| Crystal | Symmetry | Case | Theory | Remark | Net moment [μB/atom] |
|---|---|---|---|---|---|
| LaMn2GeSi | I4mm | +1% biaxial strain in the (001) plane | DFT (PBEsol) | - | 0.71 |
| RbTiBr3 | P63/mmc | ε_biax = -0.8% in the (11-20) plane | HSE06 hybrid DFT | doubtful: the k-mesh, or the interpolation on it, may be too coarse | 0.20 |
| Mn2CoPb3 | Cmmm | - | DFT (PBEsol) | doubtful | 1.06 |
| BaZnMnO4 | Fmm2 | - | HSE06 hybrid DFT | - | 0.00 |
| CoPdAu2In | P3m1 | +1% uniaxial strain along [0001] | HSE06 hybrid DFT | - | 0.00 |
| MnNi2Al5 | I4/mmm | - | DFT (PBEsol) | - | 0.29 |
| CoZrF6 | I4/m | - | DFT (PBEsol) | - | 0.38 |
| CoAg6 | R-3m | - | vdW-DF-C09 | - | 0.23 |
| Co2PtPd | P4/mmm | - | r2SCAN meta-GGA | - | 1.20 |
| Gd3YCd12 | P-6m2 | - | r2SCAN meta-GGA | - | 1.41 |
| Co4Pt | I4/m | 120° spiral magnetic order | DFT (PBEsol) | - | 0.00 |
| ordered MnP0.25As0.75 | Pm | uniaxial strain ∥ [001]: +1.2% | HSE06 hybrid DFT | - | 1.43 |
| UCoGa5 | P4/mmm | - | TM | - | 0.00 |
| mawsonite Cu6Fe2SnS8 | - | ε_biax = +3% in the (001) plane | HSE06 hybrid DFT | not the ground state; doubtful: the run may have ended in a false, metastable or unconverged electronic or spin state | 0.44 |
| Sc2MnFeIr2Al2 | P-4m2 | - | r²SCAN+rVV10 | - | 0.75 |
| Gd2CuO4 | I4/mmm | [100] axis strained by -2.4%, remaining dimensions unchanged | HSE06 hybrid DFT | - | 1.99 |